According to hybrid DFT (HSE06), Mg1 O3 Sn1 (#62) has an energy of formation of -2.06 eV/atom.
According to DFT (r2SCAN), kesterite Cu<sub>2</sub>BeSnSe<sub>4</sub> has an energy of formation of -0.48 eV/atom.